Computed values

AsCdLaLiSb (Pmmm, #47), 2/2 superlattice by r2SCAN meta-GGA => formation enthalpy -0.78 eV/atom